Simulation summary

1. interstitial Cl in amorphous In-Ga oxide (In:Ga = 1:1), charge -1, as a chloride ion, with Cl bonded to In at 2.63 Å, In at 2.67 Å, Ga at 2.70 Å: r2SCAN (remark: a learned potential made the glass) largest harmonic vibrational wavenumber with only the defect atoms free to move 238 1/cm, Bader charge on that Cl atom -0.70 e
2. F_O defect in amorphous InGaZnO₄ with a low mass density of 5.24 g cm⁻³, Q = +1, fluoride ion, CN = 3, r(Ga–F) = 1.89 Å, r(In–F) = 2.36/2.51 Å: r2SCAN (remark: a learned potential made the glass) largest harmonic vibrational wavenumber with only the defect atoms free to move 430 1/cm, Bader charge on that F atom -0.80 e
3. O-site N dopant in amorphous InGaZnO (In/Ga/Zn = 3/1/1), charge -1, as a nitride ion, with N bonded to Zn at 1.87 Å, Zn at 1.98 Å, In at 2.10 Å, In at 2.18 Å: r2SCAN (remark: a learned potential made the glass) largest harmonic vibrational wavenumber with only the defect atoms free to move 664 1/cm, Bader charge on that N atom -1.53 e
4. interstitial F in amorphous In-Ga-Zn oxide (In:Ga:Zn = 1:1:2), charge -1, as a fluoride ion, with F bonded to Ga at 2.05 Å, In at 2.15 Å: r2SCAN (remark: a learned potential made the glass) largest harmonic vibrational wavenumber with only the defect atoms free to move 379 1/cm, Bader charge on that F atom -0.80 e
5. one added water molecule (whole or as two hydroxyls) in amorphous Ga-Zn oxide (Ga:Zn = 2:1), charge 0, as two hydroxyls, with O bonded to Zn at 1.99 Å, Zn at 2.00 Å, Zn at 2.18 Å, and O bonded to Zn at 2.01 Å, Zn at 2.04 Å, Ga at 2.12 Å: r2SCAN (remark: a learned potential made the glass) largest harmonic vibrational wavenumber with only the defect atoms free to move 3404 1/cm, mean q_Bader of that O -1.29 e
6. O-site N dopant in amorphous InGaZnO (In/Ga/Zn = 5/1/6), charge -1, as a nitride ion, with N bonded to Ga at 1.83 Å, Zn at 1.87 Å, Zn at 2.02 Å, In at 2.05 Å: r2SCAN (remark: a learned potential made the glass) largest harmonic vibrational wavenumber with only the defect atoms free to move 744 1/cm, Bader charge on that N atom -1.53 e
7. interstitial F in amorphous In2O3, charge -1, as a fluoride ion, with F bonded to In at 2.11 Å, In at 2.28 Å: r2SCAN (remark: a learned potential made the glass) largest harmonic vibrational wavenumber with only the defect atoms free to move 400 1/cm, Bader charge on that F atom -0.81 e
8. O at an interstitial site in amorphous In-Ga-Zn oxide (In:Ga:Zn = 3:2:1 at. ratio), charge -2, as an oxide ion, with O bonded to Ga at 1.95 Å, Zn at 2.01 Å, In at 2.23 Å, Zn at 2.39 Å: r2SCAN (remark: a learned potential made the glass) largest harmonic vibrational wavenumber with only the defect atoms free to move 539 1/cm, Bader charge on that O atom -1.31 e
9. N-for-O substitution in amorphous In-Ga oxide with 1 In to every 2 Ga, charge -1, as a nitride ion, with N bonded to Ga at 1.87 Å, Ga at 1.96 Å, In at 2.16 Å, In at 2.19 Å: r2SCAN (remark: a learned potential made the glass) largest harmonic vibrational wavenumber with only the defect atoms free to move 725 1/cm, Bader charge on that N atom -1.55 e
10. O-site Cl dopant in amorphous InGaZnO (In/Ga/Zn = 2/1/1), charge +1, as a chloride ion, with Cl bonded to Ga at 2.33 Å, Zn at 2.50 Å, In at 2.50 Å: r2SCAN (remark: a learned potential made the glass) largest harmonic vibrational wavenumber with only the defect atoms free to move 290 1/cm, Bader charge on that Cl atom -0.64 e
11. oxygen interstitial (O_i) in amorphous Ga-Zn oxide with Ga:Zn = 1:1, charge -2, as an oxide ion, with O bonded to Zn at 1.97 Å, Ga at 1.99 Å, Ga at 2.01 Å, Zn at 2.18 Å: r2SCAN (remark: a learned potential made the glass) largest harmonic vibrational wavenumber with only the defect atoms free to move 532 1/cm, Bader charge on that O atom -1.32 e
12. interstitial F in amorphous In-Ga-Zn oxide (In:Ga:Zn = 4:1:1), charge -1, as a fluoride ion, with F bonded to In at 2.18 Å, In at 2.20 Å, Zn at 2.23 Å: r2SCAN (remark: a learned potential made the glass) largest harmonic vibrational wavenumber with only the defect atoms free to move 358 1/cm, Bader charge on that F atom -0.81 e
13. Cl at an interstitial site in amorphous In-Ga-Zn oxide (In:Ga:Zn = 10:1:1 at. ratio), charge -1, as a chloride ion, with Cl bonded to In at 2.49 Å, In at 2.54 Å: r2SCAN (remark: a learned potential made the glass) largest harmonic vibrational wavenumber with only the defect atoms free to move 288 1/cm, Bader charge on that Cl atom -0.64 e
14. Cl-for-O substitution in amorphous In-Zn oxide with 1 In to every 5 Zn, charge -1, as a chloride ion, with two electrons trapped near it, with Cl bonded to Zn at 2.39 Å, Zn at 2.46 Å, Zn at 2.51 Å, In at 2.95 Å: r2SCAN (remark: a learned potential made the glass; the ion has left its site, so it's more like an interstitial near a neutral vacancy; in a larger cell the conduction band may take its electrons) largest harmonic vibrational wavenumber with only the defect atoms free to move 291 1/cm, Bader charge on that Cl atom -0.67 e
15. Cl at an interstitial site in amorphous In-Ga-Zn oxide (In:Ga:Zn = 1:1:4 at. ratio), charge -1, as a chloride ion, with Cl bonded to Zn at 2.42 Å, In at 2.60 Å, Zn at 2.71 Å: r2SCAN (remark: a learned potential made the glass) largest harmonic vibrational wavenumber with only the defect atoms free to move 244 1/cm, Bader charge on that Cl atom -0.68 e
16. N on O's site in amorphous Ga2O3, charge -1, as a nitride ion, with N bonded to Ga at 1.83 Å, Ga at 1.87 Å, Ga at 1.94 Å: r2SCAN (remark: a learned potential made the glass) largest harmonic vibrational wavenumber with only the defect atoms free to move 797 1/cm, Bader charge on that N atom -1.62 e
17. F-for-O substitution in amorphous In-Zn oxide with 1 In to every 1 Zn, charge +1, as a fluoride ion, with F bonded to In at 2.10 Å, Zn at 2.23 Å, In at 2.29 Å: r2SCAN (remark: a learned potential made the glass) largest harmonic vibrational wavenumber with only the defect atoms free to move 411 1/cm, Bader charge on that F atom -0.79 e
18. fluorine interstitial (F_i) in amorphous Ga-Zn oxide with Ga:Zn = 5:1, q = -1, Ga–F–Zn bridging fluoride, 1.95 Å to Ga and 2.02 Å to Zn: r2SCAN (remark: a learned potential made the glass) largest harmonic vibrational wavenumber with only the defect atoms free to move 405 1/cm, Bader charge on that F atom -0.80 e
19. N-for-O substitution in amorphous In-Zn oxide with 1 In to every 3 Zn, charge -1, as a nitride ion, with N bonded to Zn at 1.93 Å, Zn at 1.96 Å, In at 2.11 Å, In at 2.19 Å: r2SCAN (remark: a learned potential made the glass) largest harmonic vibrational wavenumber with only the defect atoms free to move 586 1/cm, Bader charge on that N atom -1.52 e
20. O-site F dopant in amorphous InGaZnO (In/Ga/Zn = 1/4/1), charge +1, as a fluoride ion, with F bonded to Zn at 2.07 Å, Zn at 2.08 Å, In at 2.24 Å: r2SCAN (remark: a learned potential made the glass) largest harmonic vibrational wavenumber with only the defect atoms free to move 357 1/cm, Bader charge on that F atom -0.80 e
21. Cl-for-O substitution in amorphous Ga-Zn oxide with 1 Ga to every 5 Zn, charge -1, as a chloride ion, with two electrons trapped near it, with Cl bonded to Zn at 2.38 Å, Zn at 2.41 Å, Zn at 2.60 Å, Zn at 2.77 Å: r2SCAN (remark: a learned potential made the glass; in a larger cell the conduction band may take its electrons) largest harmonic vibrational wavenumber with only the defect atoms free to move 252 1/cm, Bader charge on that Cl atom -0.67 e
22. O-site F dopant in amorphous InGaZnO (In/Ga/Zn = 2/1/2), charge +1, as a fluoride ion, with F bonded to Ga at 1.85 Å, In at 2.26 Å, Zn at 2.49 Å: r2SCAN (remark: a learned potential made the glass) largest harmonic vibrational wavenumber with only the defect atoms free to move 466 1/cm, Bader charge on that F atom -0.78 e
23. one added water molecule (whole or as two hydroxyls) in amorphous In-Ga oxide (In:Ga = 1:5), charge 0, as two hydroxyls, with O bonded to Ga at 1.89 Å, In at 2.20 Å, Ga at 2.26 Å, and O bonded to Ga at 1.93 Å, Ga at 1.94 Å: r2SCAN (remark: a learned potential made the glass) largest harmonic vibrational wavenumber with only the defect atoms free to move 3572 1/cm, mean q_Bader of that O -1.29 e
24. chlorine interstitial (Cl_i) in amorphous In-Zn oxide with In:Zn = 1:2, charge -1, as a chloride ion, with Cl bonded to Zn at 2.26 Å, Zn at 2.58 Å: r2SCAN (remark: a learned potential made the glass) largest harmonic vibrational wavenumber with only the defect atoms free to move 291 1/cm, Bader charge on that Cl atom -0.69 e